DFT results

SrRhIr (Imma)
functional: r²SCAN
plasma frequency: 3.94 eV
rms Fermi velocity: 3.50 ×10⁵ m/s
resistivity times mean free path: 13.3 ×10⁻¹⁶ Ω m²
lowest plasma frequency: 3.52 eV
highest plasma frequency: 4.53 eV
resistivity times mean free path along best axis: 9.97 ×10⁻¹⁶ Ω m²

Na₄ReO₅ (P1̄)
functional: r²SCAN
volume: 11.8 Å³ per atom

MgHf₃Pt₂ (Pmc2₁)
functional: r²SCAN
states at the Fermi level per eV per atom of its element (Hf 5d): 0.86
states at the Fermi level per eV per atom of its element (Pt 5d): 0.14

Ti₄Cr₄Si₇ (I4/mmm)
functional: r²SCAN
volume: 13.8 Å³ per atom

ordered MgTe₀.₅Se₀.₅ (I4̄2d)
functional: r2SCAN+rVV10 shifted to the HSE06 gap
onset of direct absorption at 1 per μm: 3.39 eV
calculated onset above band gap: 0.12 eV
onset of direct absorption at 10 per μm: 4.24 eV
direct absorption at 589 nm: 0.00 per μm
efficiency of an ideal solar cell 0.5 μm thick by direct absorption: 1.9 %

YPd₄Au₃ (Pmma)
functional: r²SCAN
nearest neighbours (Pd–Au): 2.76 Å
nearest neighbours (Y–Pd): 2.89 Å

Sr2MnSi2O7 (P-421m)
functional: r2SCAN+U
electron mass (in the ab plane): 0.46 m_e
electron mass (along c): 0.51 m_e

C13H11ClO3 (P21)
functional: r2SCAN+rVV10
electrons per atom (filled shells, C 2p): 2.7
band centre from the valence band top (filled shells, C 2p): -5.12 eV
electrons per atom (filled shells, H 1s): 0.7
band centre from the valence band top (filled shells, H 1s): -5.75 eV
electrons per atom (filled shells, O 2p): 4.5
band centre from the valence band top (filled shells, O 2p): -3.99 eV